Simulation summary

| Compound | Symmetry | System | Theory | Conduction band minimum below the vacuum level [eV] |
|---|---|---|---|---|
| KBa2BiO5 | Immm, #71 | (100) face, film 8.6 angstroms in thickness | r2SCAN+rVV10 | 2.44 |
| Sn2Si5 | C2/m | (001) surface, 9.2 Å film, hydrogen-capped | HSE06 | 3.75 |